Computed values

r2SCAN predicts that wurtzite-type AlN with strontium substituted on 8.33% and zirconium on 8.33% of the cation sites (stress-free, Al40Sr4Zr4N48 SQS supercell, one configuration) (remark: the same calculation in HSE06 missed its lab check) has a calculated band gap (counting any defect levels) of 2.5 eV.
HSE06 on r2SCAN+rVV10 geometries gives wurtzite AlN with Mg on 16.7% of the cation sites and Zr on 16.7% of the cation sites ((0001) film at +3% biaxial strain, one quasi-random Al32Mg8Zr8N48 cell) (remark: this method missed its lab check) a calculated band gap (counting any defect levels) of 2.8 eV.